Q: What does TASK give for neutral Al_Au in AlAuHf (F-43m) (supercell size: 48 atoms) (remark: doubtful: the moment doesn't fit the electron count, so bands are partly filled on this k-mesh)?
A: The total spin magnetic moment of the cell is 1.25 μ_B and the maximum atom-resolved spin moment is 0.097 μ_B.

Task: estimate the DFT-r2SCAN result for HfTiNb2Co2Si4 (Cm).
Answer: formation energy from the elements -0.75 eV per atom

Q: What does DFT-HSE06 give for neutral V_Pt (site 4 of 5) in PPt8Y2 (Cm) (relative to the pure elements, supercell of 33 atoms) (remark: doubtful: it includes the strain energy of another functional's geometry)?
A: The defect formation energy is 2.20 eV.

Q: What does DFT-r2SCAN give for S2Sc4Ta (Cmcm)?
A: The density of states within about 0.4 eV of the Fermi energy is 0.781 states/eV per atom, the Hill shear modulus is 43.01 GPa, the isotropic Young's modulus in the Voigt–Reuss–Hill (VRH) scheme is 111.2 GPa, the VRH Poisson's ratio is 0.292, the polycrystalline longitudinal elastic wave velocity vl is 5.430 km s⁻¹ and the transverse wave speed cT in a polycrystalline solid is 2.943 km s⁻¹.

Q: What does DFT-PBEsol give for Nb substituting for Ti in ZrTiSi2O8 (Cm) (1 in 4)?
A: The substitution energy E_sub is 1.93 eV.

Task: estimate the DFT-PBEsol result for a (010) slab of Ba2CaO6U (P2_1/c) (film 12.2 angstroms in thickness).
Answer: EA 3.31 eV

Q: What does MACE-MPA-0 (machine-learned potential) give for Ge_Si in CoPdSi (P4/nmm) (1 out of 8)?
A: The substitution energy E_sub is 0.68 eV.

Q: What does vdW-DF-cx give for a free-standing 2D crystal of Bi2S3Sb2Te3 (P2/m) (2-layer stack)?
A: The ionization energy is 5.13 eV.

Q: What does DFT-PBEsol give for Zr_Hf in Al5HfNi (P4/mmm) (1 out of 4)?
A: The substitution energy E_sub is -0.40 eV.

Task: estimate the DFT-r2SCAN result for P_B in B4Cr (Immm) (1 out of 24).
Answer: unit-cell parameter a 2.910 Å, b 4.753 Å, c lattice constant 5.482 Å, average bond length at the dopant site (4 nearest neighbors) 1.969 Å and atomic volume change ΔΩ/Ω0 3.004 %

Q: What does MACE-MPA-0 (machine-learned potential) give for neutral V_Cu (site 2 of 3) in Cu3Si (C2/m) (32-atom simulation cell, Cu-rich chemical potentials)?
A: The defect formation energy is 0.56 eV.

Q: What does HSE12s give for FeGa (R-3m) (remark: doubtful: the run may have ended in a false, metastable or unconverged electronic or spin state)?
A: The density of states within about 0.4 eV of the Fermi energy is 0.292 states/eV per atom, the spin polarization near EF is -26.82 % and the maximum atom-resolved spin moment is 3.030 μ_B.

Task: estimate the HISS result for Ni5Pd2Pt2 (C2/m).
Answer: density of states within about 0.2 eV of the Fermi energy 0.298 states/eV per atom, spin polarization near EF -30.78 % and maximum atom-resolved spin moment 1.290 μ_B

Q: What does DFT-r2SCAN give for a (11-20) film of PdSe2 (about 8 Å thick)?
A: The workfunction is 4.83 eV.

Task: estimate the DFT-r2SCAN result for a (100) slab of AuPd8 (I4/mmm) (film 16.5 angstroms in thickness).
Answer: workfunction 4.78 eV

Q: What does DFT-HSE06 give for the (11-20) surface of NiAg2Al5 (R3m) (4.3 Å film)?
A: The magnetic moment is 0.07 μB per atom.

Q: What does HISS give for a (111) slab of Ca6Mg2O (Fm-3m) (film 11.7 angstroms in thickness)?
A: The workfunction is 3.36 eV.

Task: estimate the DFT-r2SCAN result for the (110) surface of FeRh5Ga4 (P4/mmm) (8.4 Å film).
Answer: density of states within about 0.2 eV of the Fermi energy 0.442 states/eV per atom, spin polarization near EF -6.02 % and maximum atom-resolved spin moment 3.504 μ_B

Task: estimate the optB88-vdW result for a free-standing 2D crystal of Pt2Se4Te2Zr (Cm) (2-layer stack) (remark: doubtful).
Answer: workfunction 4.93 eV

Task: estimate the HISS result for the (010) surface of FeCoSi (Pnma) (3.7 Å film).
Answer: density of states within about 0.2 eV of the Fermi energy 0.194 states/eV per atom, spin polarization near EF 43.46 % and maximum atom-resolved spin moment 3.130 μ_B

Task: estimate the HISS result for Bi_Ru in O2Ru (Pa-3) (12.5% Bi substitution).
Answer: density of states within about 0.4 eV of the Fermi energy 0.183 states/eV per atom

Q: What does DFT-PBEsol give for a (100) slab of AlPd2SrZn (I-4m2) (film 4.2 angstroms in thickness)?
A: The E_surf is 1.06 J/m².

Q: What does DFT-r2SCAN give for Cs2Ga2OP2 (C2/m)?
A: The average distance from P to its 3 nearest neighbors is 2.432 Å.

Task: estimate the PET-MAD-S 1.6 (machine-learned potential) result for Ag3Mg4Rh2 (P-3m1).
Answer: c44 32.79 GPa, VRH Poisson's ratio 0.335, polycrystalline longitudinal elastic wave velocity vl 4.431 km s⁻¹, transverse wave speed cT in a polycrystalline solid 2.208 km s⁻¹ and Debye temperature from elastic wave velocities 291.6 K

Task: estimate the DFT-HSE06 result for Pd3B2 (R-3c).
Answer: density of states within about 0.4 eV of the Fermi energy 0.107 states/eV per atom

Q: What does DFT-r2SCAN give for Co2Cr2NbV3 (I4mm) (remark: doubtful)?
A: The magnetic moment is 0.29 μB per atom.

Task: estimate the BEEF-vdW result for BC3K2N3 (Fdd2).
Answer: calculated widest gap in the density of states around EF 3.885 eV and calculated ε(lowest unoccupied) − ε(highest occupied) 2.594 eV

Q: What does DFT-PBEsol give for Fe4Ni5Pd4 (I4/m)?
A: The c13 is 179.0 GPa, the c33 is 246.6 GPa, the c44 is 117.9 GPa, the maximum atom-resolved spin moment is 2.957 μ_B, the VRH Poisson's ratio is 0.336 and the polycrystalline longitudinal elastic wave velocity vl is 5.536 km s⁻¹.

Q: What does HISS+SOC give for a (010) slab of Hg3S4Zn (Cm) (film 8.1 angstroms in thickness)?
A: The calculated Eg^dir is 2.252 eV.

Q: What does CHGNet 0.3.0 (machine-learned potential) give for a (001) slab of LuO3V perovskite (film 7.7 angstroms in thickness)?
A: The E_surf is 1.02 J/m².

Task: estimate the DFT-r2SCAN result for Zn_Si (site 3 of 3) in Ir3Si5Y2 (C2/c) (1 out of 20).
Answer: unit-cell parameter a 12.92 Å, b 9.904 Å, c lattice constant 5.763 Å, average bond length at the dopant site (5 nearest neighbors) 2.558 Å and atomic volume change ΔΩ/Ω0 0.094 %

Q: What does DFT-PBEsol give for Mn_Ti in CoCrTi2 (Fm-3m) (1 out of 16)?
A: The density of states within about 0.4 eV of the Fermi energy is 1.004 states/eV per atom, the spin polarization near EF is -17.56 %, the total spin magnetic moment of the cell is 1.87 μ_B and the maximum atom-resolved spin moment is 0.887 μ_B.